Computed values

With r²SCAN+U+rVV10, we obtain for CoMn2O6 (cobalt manganese oxide) (space group C2/m, #12) a spin splitting between the valence band edges of 0.23 eV and an opposite-spin CBM relative to the overall CBM of 0.20 eV.